Computed values

HSE06 gives Cd4Hf3SnO12 (space group P-1, No. 2) (remark: doubtful: it includes the strain energy of another functional's geometry) a mixing energy relative to CdSnO3 and CdHfO3 in the Pnma structure of -2.737 meV per atom.

HSE06 gives Cd4HfSn3O12 (space group P-1, No. 2) (remark: doubtful: it includes the strain energy of another functional's geometry) a mixing energy relative to CdSnO3 and CdHfO3 in the Pnma structure of -3.442 meV per atom.